Computed values

* FeS2 (Pnnm), on the lattice of FeSe2: DFT (r2SCAN) ⟨dNN⟩ 2.350 Å, mean distance between the sulfur site and the 4 closest atoms 2.380 Å
* TeMoO₆, 2D form, biaxial in-plane strain ε = +3%: DFT-PBEsol ⟨dNN⟩ 1.824 Å, thickness between the outermost atoms 6.173 Å
* ReMoS₄ (P-3m1), in the unit cell of TaMoS₄: PBE+D3(BJ) ⟨dNN⟩ 2.406 Å, mean distance between the rhenium site and the 6 closest atoms 2.396 Å
* Ti₅CN₄ (C2/m), +2.25% shear deformation between [001] and [010]: DFT (r2SCAN) ⟨dNN⟩ 2.101 Å, distance from carbon to the closest atom in its first coordination shell 2.096 Å, longest C–X distance (X = first-shell neighbor) 2.127 Å
* Al₂Ru (P-3m1), in the unit cell of Al₂Cu: DFT-PBEsol ⟨dNN⟩ 2.525 Å, mean distance between the ruthenium site and the 12 closest atoms 2.683 Å
* hexagonal cesium magnesium trichloride (P6₃/mmc), biaxially strained by +1% in the (0001) plane, cell otherwise fixed: DFT-PBE ⟨dNN⟩ 2.770 Å, distance from magnesium to the closest atom in its first coordination shell 2.521 Å, longest Mg–X distance (X = first-shell neighbor) 2.521 Å
* LaYAl₂O₆ (P4/mmm), in the unit cell of LaYSc₂O₆: DFT (r2SCAN) ⟨dNN⟩ 2.157 Å, mean distance between the aluminum site and the 6 closest atoms 2.013 Å
* GaAlPSb (Cm), in the unit cell of GaAlAsSb: DFT-PBE ⟨dNN⟩ 2.524 Å, mean distance between the phosphorus site and the 4 closest atoms 2.501 Å